First-principles data

Al-site Si (next to 4 As) in Al3As2Sb [Pmn21, no. 31] (1 out of 12) was studied in DFT-HSE06 (remark: doubtful), where its substitution energy equals 2.26 eV. B-site Ga in NaBC [P-6m2, no. 187] (1 out of 12) was studied in DFT-PBEsol, where its substitution energy equals 2.56 eV. P substituting for Se (site 1 of 8) in Ta2WMoSe8 [P3m1] (1 in 24) was studied in HSE06+D3(BJ), where its substitution energy equals 1.59 eV. In-site Zn (site 2 of 2) in ordered Y3In0.75Al0.25 [P4/mmm, no. 123] (1 out of 6) was studied in DFT-r2SCAN, where its substitution energy equals 1.24 eV. Within MS-PBEl, O-site F (site 8 of 9) in Al2O3 [Pm, no. 6] (1 out of 18) (remark: doubtful: it includes the strain energy of another functional's geometry) is found to have a substitution energy of 2.87 eV. Pd-site Ta in Pd2In3 [P-3m1, no. 164] (1 out of 12) was studied in BEEF-vdW (remark: doubtful: it includes the strain energy of another functional's geometry), where its substitution energy equals 2.73 eV. Si-site Sn in ZnIn2SiO6 [R-3, no. 148] (1 out of 4) was studied in DFT (LDA) (remark: doubtful: it includes the strain energy of another functional's geometry), where its substitution energy equals 3.72 eV. N-site B in ordered Sc1.5Al0.5N [P63/mmc, no. 194] (1 out of 16) was studied in DFT-PBEsol, where its substitution energy equals 4.90 eV.